Calculated properties

Calculations on Sr₂LaTaO₆ [C2/m, no. 12] (biaxially strained by -3% in the (001) plane) with PBEsol yield a volume of 14.5 A^3/atom.
Calculations on PdNb₂S₆ [C2/m, no. 12] with r2SCAN+D3(BJ) yield a volume of 19.3 A^3/atom.
Calculations on GaAlAsBi [Pmn21] with LDA yield a theoretical Eg of 0.00 eV.
With HSE06, we obtain for K2Al2S3Te [C2] (on the lattice of Ag2Al2S3Te) a theoretical Eg of 3.45 eV.
Calculations on Ge₂O₃H₂ [R3̄, no. 148] with DD-RSH-CAM yield a theoretical minimum direct band gap of 9.193 eV and a median photon energy of the optical transitions of 14.87 eV.
With PET-OMAD-S (machine-learned potential), we obtain for TaPt5 [P-62m] a volume of 15.2 A^3/atom.
Calculations on Na3Al3Ga2N6 [P-6] with r2SCAN yield a mass density of 3.649 g cm⁻³, an avg. NN distance rNN of 1.936 Å, a lattice parameter a of 6.805 Å, a c lattice constant of 4.236 Å and an average distance from the Al site to its 4 nearest neighbors of 2.052 Å.
With LDA, we obtain for C₂₀H₂₀S₂ [P1̄, no. 2] a theoretical minimum direct band gap of 2.619 eV.
Calculations on LuCr2Ga2 [I4/mmm] with PBEsol yield an E_form of -0.14 eV atom⁻¹.
Calculations on TaNiCo₄ [F4̄3m, no. 216] (keeping the TaIrCo₄ lattice) with BLYP yield a net magnetic moment μ of 0.68 μ_B/atom.
With MACE-MPA-0 (machine-learned potential), we obtain for CaLaRh4Ge4 [P4/mmm] a polycrystalline shear modulus in the Voigt-Reuss-Hill approximation of 45.39 GPa, a Young's modulus (Voigt–Reuss–Hill average) of 116.4 GPa, a stiffness matrix element C11 of 150.7 GPa, a stiffness matrix element C12 of 59.28 GPa, a stiffness matrix element C13 of 66.75 GPa and a stiffness matrix element C33 of 118.9 GPa.
With r2SCAN+rVV10, we obtain for C5Cl3MnO5Sn [P21/c] (+2% biaxial strain in the (001) plane) (remark: doubtful) a direction-averaged hole mass mh (harmonic mean) of 8.369 mₑ.
With HSE06, we obtain for Hf₂FePtSb₂ [I4̄2d, no. 122] a theoretical Eg of 1.68 eV.
With vdW-DF3-opt1, we obtain for spinel ZnGa₂O₄ [Fd3̄m, no. 227] ([001] axis strained uniaxially by +0.8%) a theoretical minimum direct band gap of 2.612 eV.
Calculations on TaVN₂ [P3̄m1, no. 164] with MACE-MPA-0 (machine-learned potential) yield a min. optical phonon freq. at Γ (imag. as negative) of 59.68 cm^-1.
With MACE-MPA-0 (machine-learned potential), we obtain for HfMoCN [P3m1, no. 156] a volume of 11.6 A^3/atom.